First-principles data

chalcopyrite CuGaS₂; r2SCAN+rVV10; enthalpy of formation: -0.7 eV/atom
As₂BaGe₂ (P4₂mc); DFT-r2SCAN; enthalpy of formation: -0.6 eV/atom
Nb2S3Cl4 (P1); r2SCAN+rVV10; enthalpy of formation: -1.4 eV/atom
NRe₃ (R3m); DFT-r2SCAN; enthalpy of formation: 0.0 eV/atom
Br₆CdCs₂Sr (P-3m1); r2SCAN+rVV10; enthalpy of formation: -1.9 eV/atom
K₂Ni₃Te₄ (Fmmm); r2SCAN+rVV10; enthalpy of formation: -0.5 eV/atom
AuCl (I4₁/amd); vdW-DF-cx; enthalpy of formation: -0.2 eV/atom; vs experimental value: formation enthalpy = -35 kJ/mol (298 K)
O₈Pb₂Ti₃ (C2/m); r2SCAN+rVV10; enthalpy of formation: -2.7 eV/atom
AgPd₂Ra₂ (Immm); DFT-PBE; enthalpy of formation: -0.4 eV/atom
BrLuO₃Th (P4/nmm); optB86b-vdW; enthalpy of formation: -3.5 eV/atom
BeGeTi (P6₃/mmc); DFT-r2SCAN; enthalpy of formation: -0.5 eV/atom
Co₃NRh (Pm-3m); DFT-r2SCAN; enthalpy of formation: 0.1 eV/atom
BrLuS (Pmmn); optB86b-vdW; enthalpy of formation: -2.0 eV/atom
AcO₄Ta (Cmc2₁); DFT-r2SCAN; enthalpy of formation: -3.5 eV/atom
ordered Sc₀.₅Ga₀.₅N (Pmc2₁); r2SCAN+rVV10; enthalpy of formation: -1.3 eV/atom
Ba₂O₆SrU (R-3); DFT-PBEsol; enthalpy of formation: -3.1 eV/atom; vs experimental value: Ba2O6SrU (perovskite type): formation enthalpy = -3257.3 kJ/mol (298.15 K, solution calorimetry)
Ge₂Ir₂Th (P4/nmm); DFT-r2SCAN; enthalpy of formation: -0.9 eV/atom
B₂BaSe₄ (Cccm); DFT-r2SCAN; enthalpy of formation: -0.9 eV/atom
GeP₂S (Pmn2₁); r2SCAN+rVV10; enthalpy of formation: -0.1 eV/atom
NaSTl (P4/nmm); DFT-HSE06; enthalpy of formation: -0.7 eV/atom
ZnWN2 (P-6m2); B3LYP; enthalpy of formation: -0.2 eV/atom
K₆O₄Sr (P-43m); DFT-r2SCAN; enthalpy of formation: -1.4 eV/atom
Au₄Ta (I4/mmm); DFT-r2SCAN; enthalpy of formation: -0.1 eV/atom
AuK₂Sb (R3m); r2SCAN+rVV10; enthalpy of formation: -0.5 eV/atom
Na2PdPt2Se4 (Fmmm); r2SCAN+rVV10; enthalpy of formation: -0.6 eV/atom
CeNPd (P4/nmm); DFT-r2SCAN; enthalpy of formation: -1.1 eV/atom
ZrTi2S6 (P-31m); r2SCAN+rVV10; enthalpy of formation: -1.6 eV/atom
CuPt₂Zn (Fm-3m); DFT-r2SCAN; enthalpy of formation: -0.4 eV/atom
SiBCP (R3m); DFT-r2SCAN; enthalpy of formation: -0.3 eV/atom
F₄HN (Cmc2₁); DFT-r2SCAN; enthalpy of formation: -0.9 eV/atom
Ca₃O₄Pd (C2/m); DFT-r2SCAN; enthalpy of formation: -2.5 eV/atom
Ba₂CaHg₂ (I4/mmm); DFT-r2SCAN; enthalpy of formation: -0.5 eV/atom